Simulation summary

- near-interface hydrogen interstitial in a-Al2O3/bixbyite-In2O3(001), 2.6 Å into the bixbyite In2O3 from interface 2, bonded to 1 O at charge +1, bonded to 1 Al + 1 In at charge -1: HSE06 hybrid DFT (remark: one site in one model; a metastable level; not converged with the cell's size; its depth differs with its charge; this method missed its lab check) (0/-1) charge-transition level measured from the valence-band top of bixbyite In2O3 1.44 eV, transition level below conduction band of bixbyite In2O3 (0/-1) 1.16 eV, (0/-1) charge transition level above the a-Al2O3 VBM 1.00 eV, CTL (0/-1) depth below the a-Al2O3 CBM 4.44 eV